DFT results

When an O atom (bonded to 4 Zn; 3.61 Å from the defect) at an O vacancy holding one H (charge +1; as H on metal; the missing O was bonded to 1 In, 1 Ga and 2 Zn; nearest metals Ga at 1.8 Å, Zn at 2.2 Å, In at 2.5 Å, Zn at 2.9 Å and Ga at 3.2 Å) in amorphous In-Ga-Zn oxide (In:Ga:Zn = 1:1:2) is calculated with LAK on r2SCAN geometries (remark: such values missed their lab check; a learned potential made the glass), the C_Q(¹⁷O) is 2.95 MHz. We ran LAK on r2SCAN geometries on an O atom (bonded to 1 In and 3 Ga; 3.47 Å from the defect) at interstitial H (charge +1; as a hydroxyl; nearest metals Ga at 2.4 Å, In at 2.6 Å, In at 2.7 Å, Zn at 2.8 Å and In at 3.0 Å) in amorphous In-Ga-Zn-O (In:Ga:Zn = 3:1:1) (remark: such values missed their lab check; a learned potential made the glass) and found that its C_Q(¹⁷O) is -2.74 MHz. When an O atom (bonded to 2 Ga and 1 Zn; 3.23 Å from the defect) at an O vacancy (charge +2; the missing O was bonded to 3 Ga; nearest metals Ga at 1.9 Å, Ga at 2.8 Å, Ga at 2.9 Å, Ga at 3.1 Å and Ga at 3.6 Å) in amorphous Ga-Zn mixed oxide with a molar Ga-to-Zn ratio of 5:1 is calculated with LAK on r2SCAN geometries (remark: such values missed their lab check; a learned potential made the glass; includes a lasting rearrangement of the glass), the C_Q(¹⁷O) is 5.89 MHz. When an O atom (bonded to 3 Ga at 1.90 to 2.00 Å) in amorphous In-Ga oxide (In:Ga = 1:5) (defect-free, quenched sample 4) is calculated with HSE06 on r2SCAN geometries (remark: such values missed their lab check; a learned potential made the glass), the C_Q(¹⁷O) is 3.64 MHz. We ran HSE06 on r2SCAN geometries on an O atom (bonded to 3 In; to 4 In without the defect; 2.38 Å from the defect) at an O vacancy holding one H (charge +1; as H on metal; the missing O was bonded to 4 In; nearest metals In at 2.0 Å, In at 2.5 Å, In at 2.6 Å, In at 3.4 Å and In at 4.2 Å) in amorphous In-Ga-Zn-O (In:Ga:Zn = 10:1:1) (remark: such values missed their lab check; a learned potential made the glass) and found that its C_Q(¹⁷O) is 6.65 MHz. We ran HSE06 on r2SCAN geometries on an O atom (bonded to 3 In and 1 Ga; 3.32 Å from the defect) at an O vacancy with one H 2.1 Å away (charge -1; as H on metal; the missing O was bonded to 1 In and 2 Ga; the metals nearest to the vacant site are Ga at 1.4 Å, In at 1.7 Å, Ga at 2.5 Å, Ga at 3.4 Å and Ga at 3.4 Å) in amorphous In-Ga mixed oxide with a molar In-to-Ga ratio of 1:1 (remark: such values missed their lab check; a learned potential made the glass; the structure isn't a minimum in HSE06; metals trap two of the electrons, and in HSE06 such forms are almost never as stable as charge +1) and found that its C_Q(¹⁷O) is -3.92 MHz. When an O atom (bonded to 3 Ga; to 2 Ga and 1 Zn without the defect; 1.64 Å from the defect) at an O vacancy with one H 3.9 Å away (charge -1; as H on metal; the missing O was bonded to 2 Ga and 1 Zn; the metals nearest to the vacant site are Ga at 1.3 Å, Ga at 2.1 Å, In at 2.1 Å, Ga at 3.3 Å and Ga at 3.4 Å) in amorphous In-Ga-Zn-O (In:Ga:Zn = 1:2:1) is calculated with r2SCAN meta-GGA (remark: such values missed their lab check; a learned potential made the glass; metals trap two of the electrons, and in HSE06 such forms are almost never as stable as charge +1), the C_Q(¹⁷O) is 6.19 MHz and the EFG asymmetry parameter η is 0.57. When an O atom (neighbours Zn at 1.93 Å (which has 4 O), Zn at 2.00 Å (3 O), In at 2.15 Å (5 O), Zn at 2.45 Å (6 O); 2.92 Å from the defect) at interstitial H (charge -1; as H on metal; nearest metals Zn at 1.6 Å, Zn at 1.8 Å, Zn at 2.5 Å, In at 2.9 Å and Zn at 3.3 Å) in amorphous In-Zn mixed oxide with a molar In-to-Zn ratio of 1:2 is calculated with HSE06 on r2SCAN geometries (remark: such values missed their lab check; a learned potential made the glass; usually not the lowest form at this charge), the C_Q(¹⁷O) is 2.76 MHz and the EFG asymmetry parameter η is 0.28. We ran HSE06 on r2SCAN geometries on an O atom (bonded to 3 In and 1 Ga; 2.41 Å from the defect) at an O vacancy (charge 0; the missing O was bonded to 3 In and 1 Ga; nearest metals Ga at 1.6 Å, In at 2.0 Å, In at 2.6 Å, In at 2.6 Å and In at 3.6 Å) in amorphous In-Ga-Zn-O (In:Ga:Zn = 3:2:1) (remark: such values missed their lab check; a learned potential made the glass) and found that its C_Q(¹⁷O) is -3.65 MHz. When an O atom (bonded to 1 In, 1 Ga and 2 Zn; 2.52 Å from the defect) at interstitial H (charge -1; as a hydroxyl; nearest metals In at 2.3 Å, In at 2.5 Å, Zn at 2.5 Å, Zn at 2.6 Å and Zn at 2.7 Å) in amorphous In-Ga-Zn-O (In:Ga:Zn = 2:1:3) is calculated with HSE06 on r2SCAN geometries (remark: such values missed their lab check; a learned potential made the glass; metals trap two of the electrons, and in HSE06 such forms are almost never as stable as charge +1), the C_Q(¹⁷O) is 2.40 MHz. When an O atom (bonded to 2 Ga and 1 Zn at 1.82 to 2.04 Å) in amorphous In-Ga-Zn-O (In:Ga:Zn = 2:3:1) (no defects, quench #6) is calculated with HSE06 on r2SCAN geometries (remark: such values missed their lab check; a learned potential made the glass), the C_Q(¹⁷O) is 5.77 MHz. When an O atom (bonded to 2 In and 1 Ga; 2.69 Å from the defect) at interstitial H (charge +1; as a hydroxyl; nearest metals Ga at 2.2 Å, Ga at 2.4 Å, Ga at 2.5 Å, In at 2.9 Å and Ga at 3.3 Å) in amorphous In-Ga mixed oxide with a molar In-to-Ga ratio of 1:2 is calculated with HSE06 on r2SCAN geometries (remark: such values missed their lab check; a learned potential made the glass), the C_Q(¹⁷O) is 6.25 MHz. We ran r2SCAN meta-GGA on an O atom (bonded to 4 In at 2.17 to 2.53 Å) in amorphous In-Ga mixed oxide with a molar In-to-Ga ratio of 3:1 (no defects, quench #6) (remark: such values missed their lab check; a learned potential made the glass) and found that its C_Q(¹⁷O) is 3.39 MHz and its EFG asymmetry parameter η is 0.62. We ran LAK on r2SCAN geometries on an O atom (bonded to 2 In and 2 Zn; 3.35 Å from the defect) at an O vacancy holding one H (charge -1; as H on metal; the missing O was bonded to 2 In and 2 Zn; nearest metals In at 1.7 Å, In at 2.0 Å, Zn at 2.3 Å, Zn at 2.9 Å and Ga at 3.6 Å) in amorphous In-Ga-Zn-O (In:Ga:Zn = 5:1:3) (remark: such values missed their lab check; a learned potential made the glass; it may ionize in a larger cell; metals trap two of the electrons, and in HSE06 such forms are almost never as stable as charge +1) and found that its C_Q(¹⁷O) is -0.96 MHz. When an O atom (bonded to 1 In, 1 Ga and 1 Zn; 3.08 Å from the defect) at an O vacancy (charge +2; the missing O was bonded to 2 In, 1 Ga and 1 Zn; nearest metals In at 2.1 Å, Ga at 2.4 Å, In at 2.7 Å, Zn at 2.7 Å and In at 3.5 Å) in amorphous In-Ga-Zn oxide (In:Ga:Zn = 2:1:1) is calculated with r2SCAN meta-GGA (remark: such values missed their lab check; a learned potential made the glass), the C_Q(¹⁷O) is 5.02 MHz and the EFG asymmetry parameter η is 0.10. When an O atom (bonded to 4 In; 3.51 Å from the defect) at an O vacancy holding two H (charge +2; as one H on metal and a hydroxyl; the missing O was bonded to 4 In; nearest metals In at 1.9 Å, In at 2.4 Å, In at 2.5 Å, In at 2.9 Å and Zn at 3.5 Å) in amorphous In-Zn oxide (In:Zn = 2:1) is calculated with r2SCAN meta-GGA (remark: such values missed their lab check; a learned potential made the glass; the sign means little, as η is near 1), the C_Q(¹⁷O) is -2.71 MHz and the EFG asymmetry parameter η is 0.93. We ran LAK on r2SCAN geometries on an O atom (bonded to 2 Ga and 1 Zn; 3.52 Å from the defect) at an O vacancy (charge 0; the missing O was bonded to 4 Zn; nearest metals Zn at 1.6 Å, Zn at 1.8 Å, Zn at 1.8 Å, Zn at 2.9 Å and Zn at 3.1 Å) in amorphous In-Ga-Zn-O (In:Ga:Zn = 1:3:6) (remark: such values missed their lab check; a learned potential made the glass) and found that its C_Q(¹⁷O) is 4.99 MHz. We ran HSE06 on r2SCAN geometries on an O atom (bonded to 4 Zn; 3.39 Å from the defect) at an O vacancy holding one H (charge +1; as H on metal; the missing O was bonded to 1 Ga and 2 Zn; nearest metals Ga at 1.7 Å, Zn at 1.9 Å, Zn at 2.1 Å, Ga at 3.2 Å and Zn at 3.2 Å) in amorphous Ga-Zn mixed oxide with a molar Ga-to-Zn ratio of 1:5 (remark: such values missed their lab check; a learned potential made the glass; the sign means little, as η is near 1) and found that its C_Q(¹⁷O) is -2.58 MHz. We ran r2SCAN meta-GGA on an O atom (bonded to 3 In and 1 Ga at 1.89 to 2.36 Å) in amorphous In-Ga mixed oxide with a molar In-to-Ga ratio of 2:1 (no defects, quench #8) (remark: such values missed their lab check; a learned potential made the glass) and found that its C_Q(¹⁷O) is -2.46 MHz and its EFG asymmetry parameter η is 0.53. We ran r2SCAN meta-GGA on an O atom (bonded to 1 In and 3 Zn; 3.69 Å from the defect) at an O vacancy (charge +2; the missing O was bonded to 2 In and 1 Ga; nearest metals Ga at 1.8 Å, In at 2.4 Å, In at 2.6 Å, Zn at 3.2 Å and In at 3.5 Å) in amorphous In-Ga-Zn-O (In:Ga:Zn = 5:1:6) (remark: such values missed their lab check; a learned potential made the glass) and found that its C_Q(¹⁷O) is 3.16 MHz and its EFG asymmetry parameter η is 0.68. When an O atom (bonded to 1 In and 3 Zn; 3.56 Å from the defect) at an O vacancy (charge +2; the missing O was bonded to 1 In and 4 Zn; nearest metals Zn at 2.0 Å, Zn at 2.1 Å, Zn at 2.3 Å, In at 2.4 Å and Zn at 3.0 Å) in amorphous In-Zn oxide (In:Zn = 1:3) is calculated with r2SCAN meta-GGA (remark: such values missed their lab check; a learned potential made the glass; includes a lasting rearrangement of the glass), the C_Q(¹⁷O) is 2.91 MHz and the EFG asymmetry parameter η is 0.55. When an O atom (neighbours Ga at 1.80 Å (which has 4 O), Ga at 1.91 Å (5 O), Ga at 1.96 Å (4 O); 2.47 Å from the defect) at an O vacancy holding two H (charge 0; as two H on metals; the missing O was bonded to 2 Ga and 1 Zn; nearest metals Ga at 1.7 Å, Zn at 1.8 Å, Ga at 2.1 Å, Ga at 3.0 Å and Ga at 3.3 Å) in amorphous Ga-Zn mixed oxide with a molar Ga-to-Zn ratio of 2:1 is calculated with HSE06 on r2SCAN geometries (remark: such values missed their lab check; a learned potential made the glass), the C_Q(¹⁷O) is 5.49 MHz and the EFG asymmetry parameter η is 0.60. We ran r2SCAN meta-GGA on an O atom (bonded to 2 Ga and 1 Zn; 3.21 Å from the defect) at an O vacancy holding one H (charge +1; as H on metal; the missing O was bonded to 1 Ga and 2 Zn; nearest metals Zn at 1.6 Å, Zn at 1.9 Å, Ga at 2.8 Å, Ga at 3.2 Å and Ga at 3.4 Å) in amorphous Ga-Zn mixed oxide with a molar Ga-to-Zn ratio of 1:1 (remark: such values missed their lab check; a learned potential made the glass; includes a lasting rearrangement of the glass) and found that its C_Q(¹⁷O) is 4.94 MHz and its EFG asymmetry parameter η is 0.36. We ran r2SCAN meta-GGA on an O atom (bonded to 4 Zn; 3.51 Å from the defect) at an O vacancy with one H 2.0 Å away (charge -1; as H on metal; the missing O was bonded to 1 In and 3 Zn; the metals nearest to the vacant site are In at 1.6 Å, Zn at 1.9 Å, Zn at 2.1 Å, Zn at 2.6 Å and Zn at 3.3 Å) in amorphous In-Zn mixed oxide with a molar In-to-Zn ratio of 1:1 (remark: such values missed their lab check; a learned potential made the glass; it may ionize in a larger cell; metals trap two of the electrons, and in HSE06 such forms are almost never as stable as charge +1) and found that its C_Q(¹⁷O) is 2.47 MHz and its EFG asymmetry parameter η is 0.73. When an O atom (bonded to 1 In and 2 Ga; 3.91 Å from the defect) at an O vacancy (charge +2; the missing O was bonded to 2 Ga and 1 Zn; nearest metals Ga at 2.1 Å, Ga at 2.4 Å, Ga at 2.8 Å, Ga at 3.0 Å and Zn at 3.2 Å) in amorphous In-Ga-Zn-O (In:Ga:Zn = 1:4:1) is calculated with HSE06 on r2SCAN geometries (remark: such values missed their lab check; a learned potential made the glass), the C_Q(¹⁷O) is 4.88 MHz. When an O atom (bonded to 3 Ga at 1.83 to 2.08 Å) in amorphous Ga2O3 (defect-free, quenched sample 8) is calculated with r2SCAN meta-GGA (remark: such values missed their lab check; a learned potential made the glass; the sign means little, as η is near 1), the C_Q(¹⁷O) is -5.24 MHz and the EFG asymmetry parameter η is 0.95. We ran HSE06 on r2SCAN geometries on an O atom (bonded to 3 Ga at 1.79 to 2.02 Å) in amorphous In-Ga-Zn-O (In:Ga:Zn = 1:3:2) (no defects, quench #6) (remark: such values missed their lab check; a learned potential made the glass) and found that its C_Q(¹⁷O) is 6.57 MHz. When an O atom (bonded to 3 In at 2.01 to 2.16 Å) in amorphous In-Zn oxide (In:Zn = 5:1) (defect-free, quenched sample 5) is calculated with r2SCAN meta-GGA (remark: such values missed their lab check; a learned potential made the glass), the C_Q(¹⁷O) is -2.98 MHz and the EFG asymmetry parameter η is 0.62. We ran HSE06 on r2SCAN geometries on an O atom (bonded to 1 In, 1 Ga and 2 Zn; 3.55 Å from the defect) at interstitial H (charge +1; as a hydroxyl; nearest metals Zn at 2.5 Å, Ga at 2.5 Å, Zn at 2.5 Å, In at 2.7 Å and In at 2.7 Å) in amorphous In-Ga-Zn-O (In:Ga:Zn = 2:1:2) (remark: such values missed their lab check; a learned potential made the glass; includes a lasting rearrangement of the glass) and found that its C_Q(¹⁷O) is 2.48 MHz. When an O atom (of a hydroxyl; neighbours Zn at 2.10 Å (which has 4 O), In at 2.17 Å (5 O), In at 2.65 Å (6 O); H at 0.974 Å; 0.97 Å from the defect) at interstitial H (charge +1; as a hydroxyl; nearest metals Ga at 2.4 Å, Zn at 2.5 Å, In at 2.6 Å, In at 3.1 Å and Zn at 3.1 Å) in amorphous InGaZnO4 (cooled at 3 K/ps) is calculated with LAK on r2SCAN geometries (remark: such values missed their lab check; a learned potential made the glass), the C_Q(¹⁷O) is -5.97 MHz and the EFG asymmetry parameter η is 0.35.